Simulation summary

Calculations on Y2Sc2HfZrO10 (No. 8) with PBE yield a formation energy of -3.55 eV per atom.

Calculations on the (1 1 0) surface plane of K2MgMnF6 (potassium magnesium manganese fluoride) (No. 12) (6.2 Å slab) with PBE (remark: doubtful: the cells may differ in a second way, such as a distortion that only some of them made, so their differences needn't come from the stated change) yield a surface energy of 0.31 J/m².

Calculations on a sheet of In3GaSe3S (Cm) (1 layer) with PBE+D3(BJ) yield a cleavage energy of 0.30 J/m².

Calculations on rutile SnO2 (1 0 0) (No. 136) (11.9 Å slab) with PBEsol yield an electron affinity of 6.58 eV. Measurements on SnO2 (P42/mnm) find an electron affinity of 4.9 eV.

With rev-vdW-DF2, we obtain for In at the Hf position in HfSe2 (hafnium selenide) (No. 164) (biaxial ε_∥ = -1.5% on (0001), doping level 1/9) (remark: doubtful: it includes the strain energy of another functional's geometry) a substitution energy of 3.80 eV.

Calculations on a neutral Se vacancy (site 2 of 2) in Pb5S2Se3 (No. 12) (30-atom host supercell) with PBE (remark: doubtful) yield a calculated widest gap near the Fermi level of 0.268 eV.

With r²SCAN+D3(BJ)-ATM, we obtain for Ga at the Zn position (next to 4 S) in Zn5S3Se2 (No. 119) (site fraction 1/25) (remark: doubtful: the moment doesn't fit the electron count, so bands are partly filled on this k-mesh) a net spin moment of the cell of 0.750 μB and a largest spin moment on one atom of 0.175 μB.

With r2SCAN, we obtain for a neutral O vacancy (next to 1 Ge, 1 Si and 1 Sn) in SnGe2SiO8 (No. 3) (pure-element reservoirs, 24-atom supercell) a formation energy of 4.45 eV.

With PBE, we obtain for Ni at the vanadium position in V2HfMoO8 (vanadium hafnium molybdenum oxide) (No. 65) (site fraction 1/4) (remark: doubtful) a density of states within about 0.4 eV of the Fermi level of 0.531 states/eV per atom and a net spin moment of the cell of 4.308 μB.

Calculations on Ti3NbN4 (titanium niobium nitride) (No. 139) with PBE yield a density of states within about 0.2 eV of the Fermi level of 0.447 states/eV per atom.

Calculations on the neutral N self-interstitial in alpha-RbC2N3 (pure-element reservoirs, 24-atom supercell) with PBEsol yield a formation energy of 2.40 eV.

Calculations on L12 ZrIr3 (1 1 1) (4.6 Å slab) with PBEsol (remark: doubtful: it includes the strain energy of another functional's geometry) yield a surface energy of 2.63 J/m².

Calculations on BiSbSe3 (No. 9) with PET-OMat-S+D3(BJ) (machine-learned potential) yield a formation energy of -0.25 eV per atom.

Calculations on rocksalt SrSe (1 1 0) (11.0 Å slab) with LAK yield an ionization potential of 4.27 eV.

Calculations on Zn4Zr2SiGeN8 (No. 1) with PBE yield a volume of 12.5 Å³ per atom.

With PBEsol, we obtain for WGeSi (No. 12) a shortest distance between two atoms of 2.628 Å.